DFT results

PBE gives Cs2AuTlI6 (space group P4/mmm) (external pressure of 2 GPa) (remark: doubtful) a density of states N(E) averaged over approximately EF ± 0.2 eV of 0.242 states/eV per atom.
PBEsol gives LaTi2BiO6 (space group R32) (under biaxial strain of -0.8% in the (0001) plane) a mean atomic volume of 12.0 A^3/atom.
r2SCAN predicts that MoZrS4 (space group Cmmm) has a mean atomic volume of 21.0 A^3/atom.
r2SCAN predicts that Ti2SiO6 (space group C2) (uniaxially strained by -2% along [001]) (remark: doubtful) has a conduction-band effective mass of 1.82 m_e.